First-principles data

With DFT (r2SCAN), we obtain for Mg4Nb2O9 [P-3c1] a pressure shift rate of the highest-frequency vibrational mode of 3.7 cm-1/GPa, a mode Grüneisen parameter of the highest-frequency phonon of 0.74, a lowest mode Grüneisen constant from 50 cm-1 upwards of 0.47 and a bulk modulus of 160 GPa. Calculations on CoSmGe2 [#63] with DFT (r2SCAN) yield a pressure shift rate of the highest-frequency vibrational mode of 4.0 cm-1/GPa, a mode Grüneisen parameter of the highest-frequency phonon of 1.46, a lowest mode Grüneisen constant from 50 cm-1 upwards of 0.6 and a bulk modulus of 112 GPa. Calculations on Bi3TeO9B [#173] with DFT (r2SCAN) yield a pressure shift rate of the highest-frequency vibrational mode of 6.5 cm-1/GPa, a mode Grüneisen parameter of the highest-frequency phonon of 0.36 and a bulk modulus of 70 GPa. Calculations on SrAgTeF [P4/nmm] with DFT (r2SCAN) yield a pressure shift rate of the highest-frequency vibrational mode of 5.5 cm-1/GPa, a mode Grüneisen parameter of the highest-frequency phonon of 1.08, a lowest mode Grüneisen constant from 50 cm-1 upwards of 0.8 and a bulk modulus of 51 GPa.